First-principles data

- In₂Sc₃Lu₃O (#42): WC (remark: doubtful: it includes the strain energy of another functional's geometry) formation energy -0.97 eV/atom
- Sn₃Pd₄SrBa₂ (#115), neutral missing Sn atom (5-fold site), supercell size: 30 atoms, reference: pure elements: MACE-MPA-0 (machine-learned potential) formation energy 2.31 eV
- Ru₂HfGe (110) surface (#225), slab thickness = 8.8 Å: HSE12s calculated band gap 0.00 eV
- Cr2InCl6 (P-31m): DFT (PBEsol) density of states within about 0.2 eV of the Fermi level 0.715 states/eV per atom, spin polarisation near the Fermi level 100 %
- ScOF (#70), neutral missing F atom, 48 atoms/cell: DFT (PBEsol) net spin moment of the cell 1 μB, largest spin moment on one atom 0.110 μB
- Al₇P₂As₅ (#119): MGGAC calculated widest gap near the Fermi level 2.287 eV, calculated gap between filled and empty levels 2.287 eV
- TaMo₂VS₈ (#156), neutral missing S atom (site 6 of 8), supercell size: 36 atoms, reference: pure elements: r2SCAN+D3(BJ) formation energy 3.19 eV
- Rb₂TeBr₆ (#87): DFT-LDA (remark: doubtful: it includes the strain energy of another functional's geometry) formation energy -1.32 eV/atom